DFT results

Crystal  Space group  Method  Remark  Energy of mixing from Hf2TiS6 and Hf2TiSe6 in the C2/m structure [meV/atom]
Hf2TiSe4S2  C2/m  rev-vdW-DF2  doubtful: it includes the strain energy of another functional's geometry  -4.439
Hf2TiSe5S  Cm, no. 8  r2SCAN+D3(BJ)  doubtful: the cell and its end members may not have kept one structure  6.506